First-principles data

According to PBE, Sc2PbTiO6 (Pmn21) has a D_calc of 5.939 g/cc, a mean nearest-neighbour (NN) spacing of 2.050 Å, a lattice parameter along the a axis of 7.901 Å, a b of 5.760 Å, a c-axis length of 5.418 Å and a mean Ti-site bond distance (CN = 6) of 2.041 Å. According to PBE, orthorhombic GePb2O6 (C222) has a D_calc of 4.741 g/cc, a mean nearest-neighbour (NN) spacing of 1.906 Å, a lattice parameter along the a axis of 5.960 Å, a b of 10.19 Å, a c-axis length of 6.723 Å and a mean Pb-site bond distance (CN = 4) of 2.066 Å. At the PBEsol level, orthorhombic CaAl2HfO6 (Pmma) (Pmma order with 67% unlike pairs) shows a D_calc of 6.250 g/cc, a mean nearest-neighbour (NN) spacing of 1.935 Å, a lattice parameter along the a axis of 7.338 Å, a b of 5.181 Å and a c-axis length of 5.152 Å. At the PBE+D3(BJ) level, WTiS2Se2 (P-6m2) shows a D_calc of 6.580 g/cc, a mean nearest-neighbour (NN) spacing of 2.477 Å, a lattice parameter along the a axis of 3.271 Å, a c-axis length of 12.36 Å and a mean Ti-site bond distance (CN = 6) of 2.520 Å. According to PBE+D3(BJ), monoclinic Re2S3Se (Cm) has a D_calc of 8.500 g/cc, a mean nearest-neighbour (NN) spacing of 2.406 Å, a lattice parameter along the a axis of 12.39 Å, a b of 3.045 Å, a c-axis length of 5.751 Å and a lattice parameter β (conventional cell) of 99.63 °. According to PBEsol, tetragonal MgLa6In (P4/mmm) has a D_calc of 6.486 g/cc, a mean nearest-neighbour (NN) spacing of 3.513 Å, a lattice parameter along the a axis of 4.997 Å, a c-axis length of 9.972 Å and a mean In-site bond distance (CN = 12) of 3.515 Å. At the PBE level, cubic Hf3NbC4 (Pm-3m) shows a D_calc of 11.50 g/cc, a mean nearest-neighbour (NN) spacing of 2.303 Å, a lattice parameter along the a axis of 4.605 Å and a mean Hf-site bond distance (CN = 6) of 2.303 Å. According to r2SCAN, trigonal Ti6C5N (P-3m1) has a D_calc of 4.969 g/cc, a mean nearest-neighbour (NN) spacing of 2.143 Å, a lattice parameter along the a axis of 3.055 Å, a c-axis length of 14.94 Å and a mean Ti-site bond distance (CN = 6) of 2.159 Å. According to PBEsol, Ca2ZrTiO6 (I4/m) has a D_calc of 4.350 g/cc, a mean nearest-neighbour (NN) spacing of 2.058 Å, a lattice parameter along the a axis of 5.488 Å, a c-axis length of 7.990 Å and a mean Ca-site bond distance (CN = 12) of 2.790 Å. At the PBE+D3(BJ) level, SiSSe (P3m1) shows a D_calc of 3.986 g/cc, a mean nearest-neighbour (NN) spacing of 2.375 Å, a lattice parameter along the a axis of 3.375 Å, a c-axis length of 5.874 Å and a mean Si-site bond distance (CN = 6) of 2.389 Å. Measurements on SiSSe (phase not stated) find a density of 2.63 g/cm³ (orthorhombic, shock-synthesised). At the PBE level, Mg2Zn3S3Se2 (R3m) shows a D_calc of 3.647 g/cc, a mean nearest-neighbour (NN) spacing of 2.419 Å, a lattice parameter along the a axis of 4.001 Å, a c-axis length of 49.16 Å and a mean Mg-site bond distance (CN = 4) of 2.494 Å. According to r2SCAN, Ti2SiGe3 (C2221) has a D_calc of 6.154 g/cc, a mean nearest-neighbour (NN) spacing of 2.583 Å, a lattice parameter along the a axis of 8.524 Å, a b of 8.696 Å and a c-axis length of 4.975 Å. At the PBE level, cubic RuIr (Pm-3m) shows a D_calc of 16.54 g/cc, a mean nearest-neighbour (NN) spacing of 2.674 Å, a lattice parameter along the a axis of 3.088 Å and a mean Ir-site bond distance (CN = 8) of 2.674 Å. At the PBEsol level, tetragonal BaPbGe2O6 (P4/mmm) shows a D_calc of 8.323 g/cc, a mean nearest-neighbour (NN) spacing of 2.100 Å, a lattice parameter along the a axis of 5.488 Å, a c-axis length of 3.880 Å and a mean Ba-site bond distance (CN = 12) of 2.754 Å. At the PBEsol level, tetragonal Pb2CeWS6 (P4/mmm) shows a D_calc of 6.177 g/cc, a mean nearest-neighbour (NN) spacing of 2.560 Å, a lattice parameter along the a axis of 5.018 Å, a c-axis length of 9.938 Å and a mean Pb-site bond distance (CN = 12) of 3.541 Å. At the PBE+D3(BJ) level, AlInN2 (Amm2) shows a D_calc of 5.117 g/cc, a mean nearest-neighbour (NN) spacing of 1.904 Å, a lattice parameter along the a axis of 5.559 Å, a b of 3.323 Å, a c-axis length of 17.90 Å and a mean In-site bond distance (CN = 3) of 2.063 Å. According to PBEsol, La2WO6 (Ccce) has a D_calc of 7.032 g/cc, a mean nearest-neighbour (NN) spacing of 2.050 Å, a lattice parameter along the a axis of 5.720 Å, a b of 16.08 Å, a c-axis length of 5.728 Å and a mean La-site bond distance (CN = 6) of 2.473 Å. At the PBE level, Cd3NSb (Pmmm) shows a D_calc of 7.058 g/cc, a mean nearest-neighbour (NN) spacing of 2.474 Å, a lattice parameter along the a axis of 3.408 Å, a b of 4.637 Å, a c-axis length of 7.042 Å and a mean N-site bond distance (CN = 6) of 2.360 Å. According to PBEsol, monoclinic AlTaO4 (C2/c) has a D_calc of 7.992 g/cc, a mean nearest-neighbour (NN) spacing of 1.847 Å, a lattice parameter along the a axis of 6.355 Å, a b of 10.01 Å, a c-axis length of 4.712 Å and a lattice parameter β (conventional cell) of 131.1 °. When AlTaO4 (alumotantite, Pbcn) is measured, the density is 7.47 g/cm³. According to PBE, tetragonal Sr2SnPbO6 (P4/mmm) has a D_calc of 6.705 g/cc, a mean nearest-neighbour (NN) spacing of 2.241 Å, a lattice parameter along the a axis of 4.195 Å, a c-axis length of 8.404 Å and a mean Pb-site bond distance (CN = 6) of 2.122 Å. According to rev-vdW-DF2, rhombohedral FePTe3 (R-3) has a D_calc of 6.699 g/cc, a mean nearest-neighbour (NN) spacing of 2.475 Å, a lattice parameter along the a axis of 6.826 Å, a c-axis length of 17.31 Å and a mean Fe-site bond distance (CN = 6) of 2.562 Å. At the PBEsol level, CO2 phase V shows a D_calc of 3.188 g/cc, a mean nearest-neighbour (NN) spacing of 1.396 Å, a lattice parameter along the a axis of 3.927 Å, a c-axis length of 5.945 Å and a mean C-site bond distance (CN = 4) of 1.396 Å. In the lab, CO2 (cubic, Pa-3) shows a density of 1.56 g/cm³ (194 K). At the r²SCAN+rVV10 level, Sn2TiTaO6 (Pmm2) shows a D_calc of 7.224 g/cc, a mean nearest-neighbour (NN) spacing of 2.001 Å, a lattice parameter along the a axis of 3.996 Å, a b of 8.008 Å, a c-axis length of 4.039 Å and a mean Ti-site bond distance (CN = 5) of 1.993 Å. According to PBEsol, trigonal AuCu2 (P-3m1) has a D_calc of 13.19 g/cc, a mean nearest-neighbour (NN) spacing of 2.549 Å, a lattice parameter along the a axis of 2.738 Å, a c-axis length of 6.285 Å and a mean Cu-site bond distance (CN = 12) of 2.663 Å. According to PBE, trigonal SnSi3 (P3m1) has a D_calc of 3.517 g/cc, a mean nearest-neighbour (NN) spacing of 2.438 Å, a lattice parameter along the a axis of 4.054 Å, a c-axis length of 6.732 Å and a mean Sn-site bond distance (CN = 4) of 2.566 Å. According to r2SCAN, monoclinic TaNb2W3 (P2/m) has a D_calc of 15.09 g/cc and a mean nearest-neighbour (NN) spacing of 2.753 Å. At the PBEsol level, tetragonal Zn3Se2 (P4mm) shows a D_calc of 4.374 g/cc, a mean nearest-neighbour (NN) spacing of 2.679 Å, a lattice parameter along the a axis of 3.998 Å, a c-axis length of 8.408 Å and a mean first-shell distance at the Zn site of 3.170 Å. According to PBE, cubic CuAl (Pm-3m) has a D_calc of 5.621 g/cc, a mean nearest-neighbour (NN) spacing of 2.590 Å, a lattice parameter along the a axis of 2.991 Å and a mean Cu-site bond distance (CN = 8) of 2.590 Å. In the lab, CuAl (body-centered orthorhombic) shows a density of 5.13 g/cm³. At the PBEsol level, rhombohedral ZrTiC2 (R-3m) shows a D_calc of 5.971 g/cc, a mean nearest-neighbour (NN) spacing of 2.223 Å, a lattice parameter along the a axis of 3.184 Å, a c-axis length of 15.50 Å and a mean Ti-site bond distance (CN = 6) of 2.199 Å. At the PBE level, tetragonal Bi2CoAlO6 (P4/mmm) shows a D_calc of 9.114 g/cc, a mean nearest-neighbour (NN) spacing of 2.053 Å, a lattice parameter along the a axis of 5.365 Å, a c-axis length of 3.797 Å and a mean Co-site bond distance (CN = 6) of 1.896 Å. According to PBE, rhombohedral GaScO3 (R3c) has a D_calc of 4.933 g/cc, a mean nearest-neighbour (NN) spacing of 1.975 Å, a lattice parameter along the a axis of 5.218 Å, a c-axis length of 13.94 Å and a mean Sc-site bond distance (CN = 6) of 2.128 Å. According to PBE, orthorhombic PtCuAlAs (Pmn21) has a D_calc of 9.389 g/cc, a mean nearest-neighbour (NN) spacing of 2.478 Å, a lattice parameter along the a axis of 3.650 Å, a b of 6.052 Å, a c-axis length of 5.774 Å and a mean Cu-site bond distance (CN = 10) of 2.737 Å.